Computed values

According to SevenNet-0 (machine-learned potential), rhombohedral CsTlO2 in R-3m, rhombohedral has a volume of 19 Å³ per atom.

At the PET-OMat-S (machine-learned potential) level, monoclinic Mg4Pt3AuGa2 in C2, monoclinic shows a volume of 18 Å³ per atom.

According to SevenNet-0 (machine-learned potential), cubic Sc4NO3 in Pm-3m, cubic has a volume of 11 Å³ per atom.

At the SevenNet-l3i5 (machine-learned potential) level, rhombohedral Pb4SnS4Se in R3m, rhombohedral shows a volume of 27 Å³ per atom.

At the HSE06 level, Hf2N2S in Immm shows a volume of 16 Å³ per atom.

At the PBEsol level, orthorhombic strontium scandate in Pnma, orthorhombic shows a volume of 12 Å³ per atom.

According to r2SCAN, tetragonal RuNiCuAl3 in P4mm, tetragonal has a volume of 13 Å³ per atom.

According to r2SCAN, tetragonal ScZnAg2 in P4mm, tetragonal has a volume of 18 Å³ per atom.